Simulation summary

| Crystal | Symmetry | Case | Method | Remark | mh* (harmonic average over directions) [mₑ] |
|---|---|---|---|---|---|
| monoclinic C6H3Cl2NO2 | P2_1/m, #11 | P = 4 GPa | HSE06+D3(BJ) | doubtful | 2.854 |